Simulation summary

* V3S3SeTe2 (Cm), on the lattice of Mo3S3SeTe2: DFT (r2SCAN) highest spin moment of any atom 1.030 μ_B
* MnBaCs₂Br₆ (P3̄m1), in the unit cell of Cs₂SrMnBr₆: r2SCANh highest spin moment of any atom 4.556 μ_B
* MnMg₂I₆ (C2/m): DSH highest spin moment of any atom 4.802 μ_B
* GdTaO4 (P2/c): PBEsol+U highest spin moment of any atom 6.848 μ_B
* MoVSe4 (P-6m2): LDA+SOC highest spin moment of any atom 0.585 μ_B, magnitude of the largest atomic orbital magnetic moment 0.004 μ_B
* OsLiF₆ (R3̄): DFT-PBEsol highest spin moment of any atom 1.585 μ_B
* MoCs₂OF₅ (I4mm): LDA+U+SOC highest spin moment of any atom 0.887 μ_B, magnitude of the largest atomic orbital magnetic moment 0.069 μ_B
* VSnS₃Se (P3m1): DFT (LDA) highest spin moment of any atom 1.044 μ_B